{"formula": "MnBiS2Cl", "sg": "C2/m", "case": "neutral S-on-Cl antisite, 30-atom cell", "xc": "DFT (PBEsol)", "average nearest-neighbor outward relaxation at the defect site [Å]": -0.134, "displacement d_max of the most displaced host atom [Å]": 0.414}
{"formula": "orthorhombic SnGeN2", "sg": "No. 46", "xc": "PET-OMat-S (machine-learned potential)", "volume [Å³/atom]": 14.4}